Calculated properties

[DFT (r2SCAN)] CrMn2Al in P4/mmm, (110) surface, 8.0 Å film (remark: doubtful): electronic DOS in a window of about ±0.2 eV centered on the Fermi energy = 0.657 states/eV per atom, spin polarisation near the Fermi level = -23.54 %, maximum local spin moment = 3.109 μB
[TASK] Al3AsSb2 in I-4m2, No. 119, (100) surface, 8.5 Å film: electron affinity χ = 3.71 eV
[DFT (LDA)] SrMgPdSi2 in I-4m2, No. 119 (remark: doubtful: it includes the strain energy of another functional's geometry): E_f = -0.62 eV/atom
[DFT (r2SCAN)] BeZn3S4 in P-43m, No. 215, cadmium substituting for zinc, 1 in 12: a-axis length = 5.289 Å, average distance from the dopant site to its 4 nearest neighbors = 2.490 Å, volumetric strain based on volume per atom = 1.708 %
[MN12-SX] RuAl2 in Fddd, No. 70, strontium substituting for ruthenium, 1 in 8 (remark: doubtful): cell spin magnetic moment = 0.000 μB
[DFT (r2SCAN)] MgPt3Ga3 in R-3, No. 148, (10-11) surface, 11.0 Å film: work function φ = 4.56 eV
[DFT (r2SCAN)] Sc5In2Al in I4/mmm, No. 139, (100) surface, 6.7 Å film: work function φ = 3.44 eV
[hybrid DFT (HSE06)] ordered BeSe0.5Te0.5 in I-42d, No. 122, (110) surface, 7.6 Å film: electron affinity χ = 3.24 eV
[DFT (PBEsol)] ordered Cd0.5Zn0.5S in Pna21, No. 33, (010) surface, 11.9 Å film: electron affinity χ = 4.10 eV
[hybrid DFT (HSE06)] WIr3 in Pm-3m, No. 221, tantalum substituting for tungsten, 1 in 8: electronic DOS in a window of about ±0.4 eV centered on the Fermi energy = 0.508 states/eV per atom
[DFT (LDA)] Ag3Pd5 in Imm2, No. 44: electronic DOS in a window of about ±0.4 eV centered on the Fermi energy = 0.990 states/eV per atom
[DFT (r2SCAN)] Sc5As4Se in I4/m, No. 87: electronic DOS in a window of about ±0.4 eV centered on the Fermi energy = 0.252 states/eV per atom
[PET-OMAD-S+D3(BJ) (machine-learned potential)] In8PAs7 in Cm, Sb substituting for As (site 4 of 7), 1 in 21: substitution energy = 0.40 eV
[MS-PBEl] RhPtGe in F-43m, No. 216, (110) surface, 8.1 Å film (remark: doubtful: it includes the strain energy of another functional's geometry): specific surface energy = 1.70 J m⁻²
[DFT (r2SCAN)] Pd2Au4In3, (001) slab, about 8 Å thick (on the ordered crystal's own axes), with Ag for the outermost In: work function φ = 4.71 eV
[HSE12s] CdBr2, Tl substituting for Cd in a sheet, 1 in 12: VBM depth below vacuum = 6.73 eV
[HSE12s] ZrNiCuAl in F-43m, No. 216, (110) surface, 4.3 Å film: VBM depth below vacuum = 3.99 eV
[DFT (PBEsol)] B2 CoAl in Pm-3m, Ni substituting for Co, 1 in 16: substitution energy = 0.09 eV
[DFT (r2SCAN)] Pt4Zn2InGa in Amm2, No. 38: density ρ = 14.97 g/cm³, avg. NN distance r_NN = 2.721 Å, a-axis length = 5.739 Å, lattice parameter b = 5.747 Å, c-axis lattice parameter = 14.74 Å, mean Zn–neighbor distance (12 nearest neighbors) = 2.786 Å
[DFT (PBEsol)] Sr5Ca in Pmmn, No. 59, (010) surface, 18.7 Å film: calculated band gap = 0.00 eV
[hybrid DFT (HSE06)] FrPbBi in Imm2, No. 44, (010) surface, 7.2 Å film: calculated minimum direct energy gap = 1.335 eV
[DFT (PBEsol)] AgTlO2 in R-3m, No. 166: atomic volume = 16.1 Å^3/atom
[DFT (PBEsol)] ordered SnS0.2Se0.8 in C2/m, No. 12, (100) surface, 18.1 Å film (remark: doubtful: the cells may differ in a second way, such as a distortion that only some of them made, so their differences needn't come from the stated change): work function φ = 4.40 eV
[PET-MAD-S 1.6 (machine-learned potential)] CaCu2Zn3 in P6/mmm, No. 191, neutral vacant copper site, 36-atom cell, from the pure elements: formation enthalpy = 0.79 eV